When Ba2Pd6SiAs (space group #166) is calculated with r2SCAN, the average QTAIM charge of Ba is 1.33 e, the average QTAIM charge of Pd is -0.51 e, the average QTAIM charge of Si is 0.68 e and the average QTAIM charge of As is -0.31 e.